Task: estimate the HISS result for Co substituting for Pd (next to 12 Pd) in CaPd7 (Fm-3m) (1 in 28).
Answer: density of states within about 0.4 eV of the Fermi level 0.264 states/eV per atom and largest spin moment on one atom 2.681 μB

Q: What does r²SCAN give for a Fe-for-Pd substitution in GaNiPd (P4/nmm) (1/8 substitution)?
A: The density of states within about 0.4 eV of the Fermi level is 0.549 states/eV per atom, the spin polarisation near the Fermi level is -15.62 %, the net spin moment of the cell is 3.858 μB and the largest spin moment on one atom is 3.044 μB.

Task: estimate the rMS-RPBEl result for Au3Ca2In2Pd (P3m1).
Answer: density of states within about 0.4 eV of the Fermi level 0.424 states/eV per atom

Task: estimate the GGA-PBEsol result for a Re-for-Co substitution in L12 Co3Ti (Pm-3m) (16.7% Re doping).
Answer: density of states within about 0.4 eV of the Fermi level 1.262 states/eV per atom, net spin moment of the cell 0.009 μB and largest spin moment on one atom 0.009 μB